Computed values

RPBE on rescaled rev-vdW-DF2 geometries gives Ni_Co in CoSi(100) (Co/Si-terminated, site depth 0.9 Å) (remark: the same calculation in rev-vdW-DF2 missed its lab check on pure metals; the clean slab may be magnetic) a substitution energy (Ni taken from ferromagnetic solid Ni, Co returned to ferromagnetic solid Co) of -0.01 eV.

BEEF-vdW on rescaled rev-vdW-DF2 geometries gives substitutional Ta at the Ir site 4.4 Å below the Al/Ir-terminated IrAl(110) surface (remark: the same calculation in rev-vdW-DF2 missed its lab check on pure metals) an E_f(Ta_Ir) with respect to solid Ta and Ir of 2.91 eV.

BEEF-vdW on rescaled rev-vdW-DF2 geometries predicts that Nb_Ni in NiSi(111) (Ni/Si-terminated, site depth 0.3 Å) (axes b < a < c, Nb relaxes off the site) (remark: the same calculation in rev-vdW-DF2 missed its lab check on pure metals) has a ΔE for host + Nb(s) → host with Nb replacing one Ni + Ni(s, ferromagnetic) of 0.75 eV and an energy of the impurity at this site relative to the same kind of site 4.0 Å deep (negative means more stable here) of -0.78 eV.

BEEF-vdW on rescaled rev-vdW-DF2 geometries gives Ti substituting for one W atom at a depth of 2.2 Å in W(110) (remark: the same calculation in rev-vdW-DF2 missed its lab check on pure metals) an E_f(Ti_W) with respect to solid Ti and W of -0.79 eV and an energy of the impurity at this site relative to the same kind of site 4.4 Å deep (negative means more stable here) of 0.01 eV.

r²SCAN+rVV10 on rescaled rev-vdW-DF2 geometries gives Ti in place of one Si atom 4.5 Å below the Si-terminated hexagonal MoSi2(10-11) surface (remark: the same calculation in rev-vdW-DF2 missed its lab check on pure metals) an E_f(Ti_Si) with respect to solid Ti and Si of 0.50 eV.

RPBE on rescaled rev-vdW-DF2 geometries gives As substituting for one Mo atom 4.0 Å beneath the stepped Mo(321) surface (remark: the same calculation in rev-vdW-DF2 missed its lab check on pure metals) a reaction energy of As-for-Mo substitution by AsH₃ gas, with 3/2 H₂(g) and solid Mo as by-products of 0.19 eV.

RPBE on rescaled rev-vdW-DF2 geometries predicts that Sb in place of one N atom 4.3 Å below the TiN(100) surface (remark: the same calculation in rev-vdW-DF2 missed its lab check on pure metals; run without spin, though it may be magnetic) has a substitution energy (Sb taken from gaseous SbH3 minus 3/2 H2, N returned to gaseous NH3 minus 3/2 H2) of 8.59 eV.

r²SCAN+rVV10 on rescaled rev-vdW-DF2 geometries gives one Al dopant at a first-layer Rh lattice site of the Rh(111) slab (remark: the same calculation in rev-vdW-DF2 missed its lab check on pure metals; the slab may have a lower magnetic state) an E_f(Al_Rh) with respect to solid Al and Rh of -2.17 eV and an energy of the impurity at this site relative to the same kind of site 4.3 Å deep (negative means more stable here) of -0.42 eV.

BEEF-vdW on rescaled rev-vdW-DF2 geometries predicts that I in place of one Al atom 2.4 Å below the Al(111) surface (I relaxes off the site) (remark: the same calculation in rev-vdW-DF2 missed its lab check on pure metals; in this small cell a structure with slid planes lies lower) has a substitutional formation energy E_f (μ_I from gaseous HI minus 1/2 H₂, μ_Al from bulk solid Al) of 2.33 eV and an energy of the impurity at this site relative to the same kind of site 4.7 Å deep (negative means more stable here) of -0.41 eV.

RPBE on rescaled rev-vdW-DF2 geometries predicts that Ge substituting for one Ru atom at a depth of 0.7 Å in Ru(10-10) (Ge relaxes off the site) (remark: the same calculation in rev-vdW-DF2 missed its lab check on pure metals) has an E_f(Ge_Ru) with respect to solid Ge and Ru of -1.19 eV and an energy of the impurity at this site relative to the same kind of site 4.6 Å deep (negative means more stable here) of -1.49 eV.

rev-vdW-DF2 predicts that Co in place of one Ir atom 3.8 Å below the Ir(100) surface (remark: this method missed its lab check on pure metals; the real surface reconstructs, unlike this one) has a substitutional formation energy referenced to ferromagnetic solid Co and to solid Ir of 0.20 eV.

RPBE on rescaled rev-vdW-DF2 geometries gives the Ag_Si defect 3.5 Å beneath the Ni-terminated (100) surface of δ-Ni₂Si (axes b < a < c) (remark: the same calculation in rev-vdW-DF2 missed its lab check on pure metals; the clean slab may be magnetic) an E_f(Ag_Si) with respect to solid Ag and Si of 2.72 eV.